Crystal & Case & Theory & Remark & E$_a$ (from the adsorbed state) [eV] & Relative energy of the TS (separated reactants = 0) [eV] & Reverse activation energy relative to the adsorbed products [eV] \\
\hline
α-cristobalite SiO2(101) with 4.9 single silanols per nm² & reaction O-Zr(MeCp)2(OMe)* + H2O → O-Zr(MeCp)2(OH)* + MeOH (co-reactant's ligand exchange; following O-H* + Zr(MeCp)2Me(OMe) → O-Zr(MeCp)2(OMe)* + CH4; the grafted Zr is bonded to one O of the surface), 1.63 nm² cell & RPBE//r²SCAN+rVV10 & r2SCAN+rVV10 missed its lab check on barriers; a higher saddle may lie on the way & 0.83 & 0.66 & 1.08 \\